Simulation summary

* TiZrCN (R3m), neutral N-on-C antisite, 28-atom cell, from the pure elements: PET-OMAD-S (machine-learned potential) energy of formation -2.00 eV
* GaAlB4N6 (P3m1), neutral N vacancy (site 3 of 6), 48-atom cell, from the pure elements: GGA-PBE energy of formation 4.86 eV
* CaCu5 (P6/mmm), neutral Ca-site vacancy (V_Ca), 36-site supercell, μ_Cu at the Cu-rich limit: GGA-PBE energy of formation 1.72 eV
* ordered ZnSe0.5Te0.5 (Cm), neutral Se on the Te site (Se_Te), -1.5% biaxial (11-20) strain, 32-atom supercell, elemental reference states: GGA-PBE (remark: doubtful: it includes the strain energy of another functional's geometry) energy of formation -0.87 eV
* GaAl5N4As2 (P3m1), neutral As vacancy (site 1 of 2), 36-atom cell, from the pure elements: GGA-PBE energy of formation -0.46 eV
* Be2Al3GaO8 (Pm), neutral O vacancy (site 5 of 8), 42-atom cell, from the pure elements: MACE-MPA-0 (machine-learned potential) energy of formation 6.47 eV
* InAl2P2As (Imm2), neutral As-on-In antisite, 30-atom cell, from the pure elements: PBE+D3(BJ) (remark: doubtful: it includes the strain energy of another functional's geometry) energy of formation 1.62 eV
* SrCaSi (Pnma), neutral Si vacancy, 24-atom cell, from the pure elements: optB86b-vdW (remark: doubtful: it includes the strain energy of another functional's geometry) energy of formation 2.77 eV
* wurtzite CdO (P6_3mc), neutral O self-interstitial (O_i), (0001) biaxial strain ε = -1%, 36-atom cell, Cd-rich limit: SCAN (remark: doubtful: it includes the strain energy of another functional's geometry) energy of formation 3.76 eV
* tetragonal PbTiO3, neutral Pb on the Ti site (Pb_Ti), relative to the pure elements, supercell of 30 atoms: SevenNet-0+D3(BJ) (machine-learned potential) energy of formation 7.67 eV
* ordered W0.25Mo0.75S1.5Se0.5 (Cm), neutral S-site vacancy (V_S) (site 5 of 6), relative to the pure elements, supercell of 24 atoms: MACE-MPA-0 (machine-learned potential) (remark: doubtful: it includes the strain energy of another functional's geometry) energy of formation 2.39 eV
* Ge3Si4 (P1), neutral Si-site vacancy (V_Si) (site 2 of 8), 28-site supercell, μ_Si at the Si-rich limit: r2SCAN meta-GGA energy of formation 3.06 eV
* TaS2, neutral S-site vacancy (V_S) in a sheet, 36-atom supercell at +4% equibiaxial in-plane strain, sulfur-rich environment: GGA-PBEsol (remark: doubtful: it includes the strain energy of another functional's geometry) energy of formation 1.22 eV
* beta-Si3N4, neutral N-site vacancy (V_N) (site 1 of 2), 28-site supercell, μ_Si at the Si-rich limit: MACE-MPA-0 (machine-learned potential) energy of formation 2.53 eV
* ordered ZnS0.5Se0.5 (P3m1), neutral Se on the S site (Se_S), relative to the pure elements, supercell of 36 atoms: GGA-PBEsol energy of formation 0.31 eV
* Li2CaSiO4 (I-42m), neutral Ca on the Li site (Ca_Li), relative to the pure elements, supercell of 32 atoms: GGA-PBEsol energy of formation 3.17 eV
* hexagonal ReB2 (P63/mmc), neutral Re vacancy, 24-atom cell, Re-rich: MACE-MPA-0 (machine-learned potential) energy of formation 4.57 eV
* HfTiZr2O8 (C222), neutral Ti interstitial, 36-atom cell, from the pure elements: MACE-MPA-0 (machine-learned potential) energy of formation 0.35 eV
* delta-Al3Ni2, neutral Ni-site vacancy (V_Ni), 30-site supercell, μ_Ni at the Ni-rich limit: RPBE (remark: doubtful: it includes the strain energy of another functional's geometry) energy of formation 1.99 eV
* NbMoTe4 (P-6m2), neutral Te self-interstitial (Te_i), relative to the pure elements, supercell of 24 atoms: rVV10 energy of formation 2.76 eV
* InGa2N3 (P3m1), neutral In-site vacancy (V_In) (site 1 of 2), relative to the pure elements, supercell of 36 atoms: MACE-MPA-0 (machine-learned potential) energy of formation 5.12 eV
* BiSeCl (Pnma), neutral Cl-site vacancy (V_Cl), relative to the pure elements, supercell of 24 atoms: PET-OMat-S (machine-learned potential) energy of formation 2.37 eV
* NbPS (Immm), neutral P vacancy, 30-atom cell, from the pure elements: GGA-PBEsol (remark: doubtful: it includes the strain energy of another functional's geometry) energy of formation 1.77 eV
* ordered Zn2Sn0.5Si0.5O4 (I-4), neutral interstitial H atom (H_i), relative to the pure elements, supercell of 28 atoms: TPSS (remark: doubtful: it includes the strain energy of another functional's geometry) energy of formation 0.87 eV